First-principles data

At the DFT-r2SCAN level, K2HfH6 (P-62m) shows a hole mass (harmonic mean over directions) of 2.461 m_e, a shear modulus (Hill average) of 26.63 GPa, a Young's modulus (Hill average) of 65.67 GPa, an elastic constant C11 of 73.59 GPa, an elastic constant C12 of 24.78 GPa and an elastic constant C13 of 12.48 GPa.
At the DFT-r2SCAN level, HfBaS₃ (R3̄c) (remark: doubtful) shows a hole mass (harmonic mean over directions) of 0.371 m_e.
At the mTASK level, Sr₂Te₃Se₃ (Cm) (remark: doubtful) shows a hole mass (harmonic mean over directions) of 0.563 m_e.
At the revTPSS level, SnCdCl₆ (R3̄) (remark: doubtful) shows a hole mass (harmonic mean over directions) of 2.008 m_e.
At the DFT-r2SCAN level, VAl₃O₆ (Cm) (remark: doubtful) shows a hole mass (harmonic mean over directions) of 2.318 m_e.
At the PBEsol+D3(BJ) level, Cs₃ClBr₂ (P3̄m1) (remark: doubtful) shows a hole mass (harmonic mean over directions) of 2.097 m_e.
According to DFT (LDA), FeYF₆ (C2/m) (remark: doubtful) has a hole mass (harmonic mean over directions) of 4.003 m_e.
According to TASK, HfK₂HF₅ (Amm2) (remark: doubtful) has a hole mass (harmonic mean over directions) of 9.108 m_e.
According to DFT (LDA), Pb₈SeSTe₆ (P1̄) (remark: doubtful: the result may have an error that comes from the set-up or the analysis) has a hole mass (harmonic mean over directions) of 0.078 m_e.
At the DFT-r2SCAN level, CdK₂GeSe₃S (Cm) (remark: doubtful) shows a hole mass (harmonic mean over directions) of 0.935 m_e.
At the r²SCAN+SOC level, Na₃Ba₃PBi₂ (P6̄2m) (remark: doubtful) shows a hole mass (harmonic mean over directions) of 0.238 m_e.
According to r²SCAN+D3(BJ), a sheet of W2S3Te (P2/m) (3 layers) has a hole mass (harmonic mean over directions) of 0.717 m_e.